Calculated properties

Bi1 K1 O2 (space group C2/c) by PBE -> density 5.72 g/cm³, energy above competing phases -38 meV/atom, cohesive energy 3.78 eV/atom
Al1 Li1 Mg2 S4 (space group Pmn2_1) by r2SCAN -> density 2.05 g/cm³, energy above competing phases 11 meV/atom, cohesive energy 4.12 eV/atom
Ge1 Hf1 Te4 (space group Pmn2_1) by r²SCAN+rVV10 -> density 6.71 g/cm³, energy above competing phases 21 meV/atom, cohesive energy 3.97 eV/atom; vs experiment: Ge1 Hf1 Te4 (orthorhombic, Cmc21): density = 7.35 g/cm³ (113 K, X-ray density)
tetragonal tin monoxide by optB86b-vdW -> density 6.31 g/cm³, energy above competing phases -31 meV/atom; vs experiment: density = 6.446 g/cm³ (tetragonal, 273 K)
RhGe3P3 (space group Cm) by r2SCAN -> density 5.48 g/cm³, energy above competing phases 38 meV/atom, cohesive energy 4.23 eV/atom
Hf1 N3 Zr1 (space group C2/m) by r2SCAN -> density 8.78 g/cm³, energy above competing phases 178 meV/atom, cohesive energy 6.83 eV/atom
Tl4Cr8O25 (space group P1) by r²SCAN+U -> density 4.58 g/cm³, energy above competing phases 35 meV/atom
YMnAl (space group P4/nmm) by r2SCAN -> density 4.35 g/cm³, energy above competing phases 58 meV/atom, cohesive energy 3.97 eV/atom, states at Fermi level 0.49 per eV per atom
rutile tin dioxide (space group P4_2/mnm) by r²SCAN+rVV10 -> density 6.95 g/cm³, cohesive energy 5.01 eV/atom; vs experiment: density = 6.95 g/cm³ (298 K), cohesive energy = 4.76 eV per atom (heats of formation)
NaLiBa2F6 (space group R-3) by PBEsol -> density 5.01 g/cm³
Cl3 Co1 Na1 (space group Cc) by PBE -> density 2.06 g/cm³, cohesive energy 3.16 eV/atom
Fe3 S3 Tl1 (space group P-3) by r²SCAN+rVV10 -> density 5.78 g/cm³, energy above competing phases 48 meV/atom, cohesive energy 4.21 eV/atom